First-principles data

Formula & Symmetry & System & Functional & Remark & Result \\
\hline
Ta-Mo-Fe compound Ta₂MoFe & Fm-3m & - & DFT (r2SCAN) & - & volume 15.4 Å³ per atom \\
Ir-Pt-Cu-Al compound IrPt₃Cu₂Al₃ & Pmm2 & - & DFT-PBEsol & - & density of states within about 0.2 eV of the Fermi level 0.443 states/eV per atom \\
barium calcium manganese oxide (BaCaMnO₄) & I4mm & +1% uniaxial deformation along [001] & r²SCAN+rVV10 & doubtful & hole mass (harmonic mean over directions) 1.385 m_e \\
BaCa₂CuSi₂O₈ & P-3m1 & - & LDA+U & - & net magnetic moment 0.07 μB per atom \\